DFT results

Al1 Sc1 (Pm3̄m), self-supporting film (orientation (110), thickness 1.91 nm), 8 atomic layers, 300 K, current along [1-10] by RPBE on rescaled r2SCAN geometries (remark: not checked against measurements) => Sharvin conductance per unit width 9.64 G₀/nm, G_ballistic/A 0.387 ×10¹⁵ S/m², (G_bal/A)/(G_bal/A)_bulk 0.998, conductivity normalised by its bulk value at the same constant τ 0.728
α-cristobalite SiO₂(101) with 4.9 Q³ silanols/nm², O atom (in C9H22O4V; bonded to H and V; accepting 2 H bonds from O, donating an H bond to O) of the adsorbed product of the step O-H* + VO(OiPr)3 → O-V(OH)(OiPr)3*, coverage 0.61 per nm² by HSE06 ΔSCF on r2SCAN+rVV10 geometries (remark: not checked against measurements; the product may have lower forms) => core-level O 1s binding-energy shift (relative to O bonded to V in gaseous VO(OiPr)3) 0.61 eV
β-Ga2O3 (C2/m), S on O's site next to a vacancy of Ga, on the Ga site with 4 O neighbours at a mean 1.84 Å and the O site with 3 Ga neighbours at a mean 1.91 Å, net spin 0 μB at charge -1 and 1 μB at charge -2, in a metastable form at charge -1 by DD-r2SCAN (remark: the same atoms are lower as another defect; a lower electronic state was found; one charge is never the lowest (negative U); one vibration describes it poorly; such barriers missed their lab check, and real ones can be far lower) => classical electron-capture energy barrier from the crossing of the configuration-coordinate curves, initial charge -1 0.18 eV
Cl diffusion along the Σ11 (113)[11̄0] symmetric tilt grain boundary in fcc Ir by RPBE (remark: the same calculation in r2SCAN missed its lab check) => migration energy of the substitutional chlorine–iridium vacancy complex along [11̄0] 2.25 eV, migration energy of the substitutional chlorine–iridium vacancy complex along [332̄] 3.03 eV
amorphous mixed oxide of indium, gallium and zinc in the atomic proportions 1:3:6, metal with a share of the trapped electrons at an O vacancy (charge 0) by LAK ΔSCF on r2SCAN geometries (remark: not checked against measurements; a learned potential made the glass; some sites may ionize in a larger cell; some sites include a lasting rearrangement of the glass) => Ga 2p core-level shift (CLS) averaged over 31 Ga sites and referenced to the mean Ga binding energy in the defect-free film -0.35 eV, ΔEB(Ga 2p) relative to the Ga average in the defect-free film (minimum of 31 Ga sites) -0.97 eV, Ga 2p core-level binding energy shift relative to the Ga average in the defect-free film (maximum over 31 sites where the atom is Ga) 0.71 eV, Ga 2p XPS BE shift variability between sites where the probed atom is Ga (1 SD, n = 31) 0.35 eV, Zn 2p core-level shift (CLS) averaged over 24 Zn sites and referenced to the mean Zn binding energy in the defect-free film 0.04 eV, ΔEB(Zn 2p) relative to the Zn average in the defect-free film (minimum of 24 Zn sites) -0.59 eV
polar orthorhombic (Pca21) Hf0.5Zr0.5O2 with Ti on 12.5% of the cation sites, clamped to the polar phase's (111) plane at 0% biaxial strain, in its own lowest orientation, one quasi-random Hf14Zr14Ti4O64 cell by HSE06 on r2SCAN+rVV10 geometries (remark: not checked against measurements) => E_HOMO − E_HOMO(polar Pca2_1 film), anion-aligned 0.00 eV, CBM relative to the polar Pca21 film's CBM, anion-aligned 0.00 eV
SiH adsorbed on Si-terminated Mo₃Si(110) precovered with 8.9 C per nm², 1.35 nm² cell by r2SCAN+rVV10//rev-vdW-DF2 (remark: the same calculation in rev-vdW-DF2 missed its lab check on clean surfaces; the surface itself rearranges; the layer rearranges into a higher form than its reference, and a lower one may exist; an adsorbed state may be short-lived; may include a further rebuilding of the surface) => change in adsorbate binding energy from the clean surface (positive = weakened, negative = strengthened) 0.82 eV
amorphous In-Ga-Zn oxide (In:Ga:Zn = 4:1:1), In atom (bonded to 5 O; 2.48 Å from the defect) at interstitial H (charge -1; as H on metal; nearest metals Ga at 1.6 Å, Zn at 1.8 Å, In at 2.5 Å, Zn at 2.7 Å and Ga at 3.1 Å) by DFT-r2SCAN (remark: such values missed their lab check, which had only other elements; a learned potential made the glass; usually not the lowest form at this charge; includes a lasting rearrangement of the glass; the sign means little, as η is near 1) => ¹¹⁵In C_Q 235 MHz, asymmetry ηQ of the quadrupole coupling tensor 0.98
Zn–Te oxidation by H₂O₂(aq) in ZnTe modeled as the Zn(OH)(H₂O)₂-TeH cluster, 3 further explicit waters, etchant at 1 mol/L, multistep oxidation by r2SCAN-D4/SMD//B3LYP-D4 (remark: this method missed its lab check; the metal has fewer neighbors than in many solids, so may react far more easily than its film; the metal may hold too few waters; ωB97M-V's barriers on metals are below measured ones) => free energy of activation ΔG_act (25 °C, max. rise from reactants or any prior minimum) 46.2 kJ mol⁻¹, log10 of the pseudo-first-order Eyring rate constant per bond in s⁻¹ at 25 °C and 1 mol/L etchant 4.7
a shorted capacitor of wurtzite AlN (0001) between Ru(0001) electrodes, 16 cation planes thick, hcp Ru strained to fit the film, abrupt single-domain model, planes counted from the interface that the polarization points away from by r2SCAN+rVV10 (remark: not checked against measurements) => out-of-plane polar offset Δz(cation–anion) at cation plane 13 0.59 Å, out-of-plane polar offset Δz(cation–anion) at cation plane 14 0.59 Å, out-of-plane polar offset Δz(cation–anion) at cation plane 15 0.59 Å, out-of-plane polar offset Δz(cation–anion) at cation plane 16 0.63 Å
aqueous cleavage of the Si-O bond of Si(SiH3)3-OH (a cluster model of silicon) by acid hydrolysis with H3O⁺, 3 further explicit waters, etchant at 1 mol/L, associative path by ωB97M-V/SMD//B3LYP-D4 (remark: this method missed its lab check; probably too high, as the hydronium must stay beside the bond) => relative Gibbs energy of the pre-reactive complex (25 °C, separated reactants as zero) 30.4 kJ mol⁻¹, relative Gibbs energy of the intermediate adduct (25 °C, separated reactants taken as zero) 69.6 kJ mol⁻¹, ΔG of the product complex vs. separated reactants (25 °C) 27.9 kJ mol⁻¹
Al3 Hf1 (I4/mmm), 0.2 at.% excess Hf, D022 structure by RPBE + transition-state theory with r2SCAN vibrations (remark: the same calculation in r2SCAN missed its lab check on diffusion in compounds; a lower path may exist) => activation energy for net-transport (non-tracer) diffusion of Al in the basal plane at 300 °C 2.27 eV, log10 D of Al (D in cm²/s, net transport, not tracer) at 100 °C, perpendicular to the c axis -32.1, log10 D of Al (D in cm²/s, net transport, not tracer) at 300 °C, perpendicular to the c axis -21.5, log10 D of Al (D in cm²/s, net transport, not tracer) at 400 °C, perpendicular to the c axis -18.5
the reaction Ru(Me-amd)2(CO)2* → Ru(CH3NC(CH3)NCH2)(Me-amd)(CO)2* + H* on Ru(0001) precovered with 1.9 Me-amd per nm², 1.59 nm² cell, Me-amd: N,N'-dimethylacetamidinate by harmonic transition-state theory on optB88-vdW//rev-vdW-DF2 (remark: the same calculation in rev-vdW-DF2 missed its lab check on clean surfaces' barriers; may be too fast, as any rise to the separated fragments isn't counted) => decadic logarithm of the forward rate coefficient in s⁻¹ at 200 °C 8.7, decadic logarithm of the forward rate coefficient in s⁻¹ at 300 °C 9.5, decadic logarithm of the forward rate coefficient in s⁻¹ at 400 °C 10.0, log10 γ (reaction probability per gas-phase collision with the surface, no blocking by the layer, 300 °C) 0.0
bare Cu(100) substrate, ordered monolayer of the thiol C11H22S (R-SH → RS* + ½ H2, R = undec-10-enyl), 4.51 molecules per nm², 2 per cell by r2SCAN+rVV10 on rev-vdW-DF2 geometries (remark: this kind of calculation missed its lab check; without the metal adatoms that real thiolates bind; such changes were mostly too negative) => work function shift ΔΦ on coating -1.60 eV
amorphous mixed oxide of indium, gallium and zinc in the atomic proportions 2:1:3, O atom (bonded to 3 In; to 4 In without the defect; 3.70 Å from the defect) at interstitial H (charge +1; as a hydroxyl; nearest metals Zn at 2.4 Å, Zn at 2.5 Å, In at 2.5 Å, Ga at 2.7 Å and In at 2.7 Å) by DFT-r2SCAN (remark: not checked against measurements; a learned potential made the glass; includes a lasting rearrangement of the glass; without the cell's charged background, about 0.2 eV higher per unit of positive charge; with the core hole its sign may differ) => initial-state chemical shift of the O 1s binding energy from its mean in the defect-free film 0.01 eV, initial-state chemical shift of the O 1s XPS binding energy from the same atom's defect-free value -0.14 eV
O vacancy near the interface of amorphous Al₂O₃ on cubic bixbyite In₂O₃(001), 5.1 Å into the amorphous Al2O3 from interface 2, at a site bonded to 3 Al by HISS (remark: one site in one model; one charge is only metastable; the same calculation in HSE06 missed its lab check) => +1/0 transition level above the VBM of bixbyite In₂O₃ 4.44 eV